Simulation summary

Q: What does LAK give for AlGa2N2Sb (space group Imm2) (on the lattice of Ga2AlN2As)?
A: The density of states within about 0.2 eV of the Fermi level is 0.193 states/eV per atom.

Q: What does GGA-PBEsol give for SnMg2S4 (space group P-3m1)?
A: The lowest optical phonon at the zone centre (negative if imaginary) is 77.05 cm⁻¹, the mean electronic relative permittivity is 5.769 and the long-wavelength refractive index (mean over directions) is 2.402.

Task: estimate the TASK result for MgPbSeTe (space group P4mm) (remark: doubtful).
Answer: mean electron effective mass 0.20 electron masses

Q: What does SevenNet-l3i5 (machine-learned potential) give for HgSn2SeTe2 (space group I4/mmm)?
A: The bulk modulus is 24 GPa.

Q: What does r2SCAN+rVV10 give for Ni2MnRhSe8 (space group C2/m) (at 4 GPa) (remark: not the ground state)?
A: The longest distance from Rh to its first shell of neighbours is 2.455 Å and the change in volume is -6.375 %.

Task: estimate the HSE result for Ag2PbSiO4 (space group I-4) (at 12 GPa).
Answer: computed smallest direct gap 2.528 eV

Q: What does GGA-PBEsol give for PbSi2Ge3 (space group C222)?
A: The density of states within about 0.4 eV of the Fermi level is 0.076 states/eV per atom and the energy relative to the C2221 order is 17.16 meV/atom.

Q: What does MACE-MPA-0 (machine-learned potential) give for La2LuYO6 (space group P-3m1) (remark: without LO-TO splitting)?
A: The highest zone-center phonon frequency is 511 cm⁻¹.

Task: estimate the WC result for Nb2Co (space group P-3m1).
Answer: net magnetic moment 0.35 μB per atom

Task: estimate the rigid-ion Morse (force field) result for Ge2SnSiO8 (space group Pmmm) (-1% uniaxial strain along [001]).
Answer: energy relative to the unstrained cell 1.503 meV/atom and uniaxial stress, positive in tension -5.000 GPa

Q: What does GGA-PBEsol give for TiMgO3 (space group Cmcm) (on the lattice of MgSiO3)?
A: The hole mass (harmonic mean over directions) is 0.728 m_e, the shear modulus (Hill average) is 131.2 GPa, the Young's modulus (Hill average) is 350.0 GPa, the Poisson's ratio (Hill average) is 0.334 and the longitudinal speed of sound in a polycrystal is 10.39 km/s.
Measurements on unstrained TiMgO3 (ilmenite structure, R-3) find a longitudinal speed of sound of 8.38 km/s (polycrystal).

Task: estimate the GGA-PBEsol result for In2SrAs2 (space group R-3m) (on the lattice of SrAl2As2).
Answer: computed smallest direct gap 0.281 eV

Q: What does LDA give for In3Rh2Ru (space group I4/mmm)?
A: The density of states within about 0.4 eV of the Fermi level is 0.350 states/eV per atom.

Task: estimate the GGA-PBEsol result for NbV4Rh (space group F-43m).
Answer: Poisson's ratio (Hill average) 0.344, longitudinal speed of sound in a polycrystal 6.167 km/s, transverse speed of sound in a polycrystal 3.007 km/s and elastic Debye temperature 418.1 K

Q: What does GGA-PBEsol give for UBa2P2O10 (space group C2/m) (+2.25% biaxial strain in the (100) plane, other dimensions held)?
A: The energy relative to the unstrained cell is 4.803 meV/atom and the mean in-plane stress, positive in tension is 2.071 GPa.

Task: estimate the MACE-MPA-0 (machine-learned potential) result for Co2Fe3Ti2 (space group Cm).
Answer: lowest optical phonon at the zone centre (negative if imaginary) 90.41 cm⁻¹